Calculated properties

| Formula | Symmetry | Case | Theory | Volume [Å³ per atom] |
|---|---|---|---|---|
| YLaCF | P3m1 | 3 + 3 superlattice | PET-MAD-S 1.6 (machine-learned potential) | 18.1 |